Calculated properties

## CoPdNi₄ in No. 156, (11-20) surface plane, d_slab = 3.8 Å
AM05 results
density of states within about 0.2 eV of the Fermi energy: 1.685 states/eV per atom
spin polarization near EF: -79.79 %
maximum site-projected spin moment: 1.981 Bohr magnetons